{"formula": "triclinic Ba8W7N24Te", "sg": "P1", "case": "(-111) face", "xc": "DFT-r2SCAN", "surface energy per unit area [J/m^2]": 0.44}
{"formula": "rhombohedral sodium metathioborate", "sg": "R-3c", "case": "(12-32) face", "xc": "DFT-r2SCAN", "remark": "perhaps lowered by a distortion", "surface energy per unit area [J/m^2]": 0.24}
{"formula": "AcCu3", "sg": "P63/mmc", "case": "(30-31) surface", "xc": "DFT-r2SCAN", "surface energy per unit area [J/m^2]": 0.98}
{"formula": "Hf4NiGe4", "sg": "Pnma", "case": "(101) surface, no spin", "xc": "DFT-PBEsol", "surface energy per unit area [J/m^2]": 1.72}
{"formula": "LaPtSn", "sg": "P-62m", "case": "(21-31) surface", "xc": "r2SCAN+rVV10", "surface energy per unit area [J/m^2]": 1.28}
{"formula": "CoCN2", "sg": "P63/mmc", "case": "(20-21) surface", "xc": "DFT-r2SCAN", "remark": "may be polar", "surface energy per unit area [J/m^2]": 0.76}
{"formula": "monoclinic magnesium metaborate", "sg": "P21/c", "case": "(110) face", "xc": "DFT-r2SCAN", "surface energy per unit area [J/m^2]": 1.14}
{"formula": "monoclinic palladium(II) sulfite", "sg": "P21/m", "case": "(100) face", "xc": "r2SCAN+rVV10", "surface energy per unit area [J/m^2]": 0.17}